Simulation summary

1. amorphous In-Ga oxide (In:Ga = 1:5), O atom (bonded to 3 Ga; 1.93 Å from the defect) at an O vacancy (charge +2; the missing O was bonded to 3 Ga; nearest metals Ga at 2.2 Å, Ga at 2.6 Å, Ga at 2.9 Å, Ga at 3.1 Å and Ga at 3.1 Å): LAK on r²SCAN geometries (remark: such values missed their lab check; a learned potential made the glass) ¹⁷O NMR quadrupolar coupling parameter C_Q 5.00 MHz
2. beta-gallium oxide [C2/m], $\mathrm{F_{O}}$–$\mathrm{Be_{Ga}}$ pair, charge +1, spin 1/2, on the Ga site with 4 O at a mean 1.84 Å and the O site with 3 Ga at a mean 1.91 Å, about C1 symmetry, nucleus: Be with 3 O at 1.59 to 1.74 Å and 1 F at 1.71 Å, part of the defect, 1.74 Å from the atom with the most spin: HSE06 smallest-magnitude principal ⁹Be hyperfine value 0.22 MHz, ⁹Be hyperfine eigenvalue with the intermediate magnitude 3.62 MHz, principal ⁹Be hyperfine coupling largest in magnitude 4.04 MHz